DFT results

We ran HSE06 with spin-orbit coupling on thallium calcium oxide (Tl8CaO5) (R-3m) and found that its calculated E_g is 1.03 eV.